According to BEEF-vdW against the same mixture relaxed again, VBSeS3 (C2/m, No. 12) (compare: mixture) (remark: relaxed again to a volume 10% larger than its try's) has an E(compound) − E(competing-phase mixture) in BEEF-vdW of 21 meV atom⁻¹.

According to BEEF-vdW against the same mixture relaxed again, Cr3ScAs3 (R3m, No. 160) (compare: mixture) has an E(compound) − E(competing-phase mixture) in BEEF-vdW of 164 meV atom⁻¹.

According to BEEF-vdW against the same mixture relaxed again, Fe4S3 (R3c) (compare: mixture) has an E(compound) − E(competing-phase mixture) in BEEF-vdW of 100 meV atom⁻¹.

According to BEEF-vdW against the same mixture relaxed again, Fe2MgY (Pmma, No. 51) (compare: mixture) has an E(compound) − E(competing-phase mixture) in BEEF-vdW of -3 meV atom⁻¹.

At the BEEF-vdW against the same mixture relaxed again level, Ta2MoC2 (P4/nmm) (compare: mixture) shows an E(compound) − E(competing-phase mixture) in BEEF-vdW of -24 meV atom⁻¹.

At the BEEF-vdW against the same mixture relaxed again level, Cu2RhTi2Ge2Si2 (P4/nmm, No. 129) (compare: mixture) shows an E(compound) − E(competing-phase mixture) in BEEF-vdW of 73 meV atom⁻¹.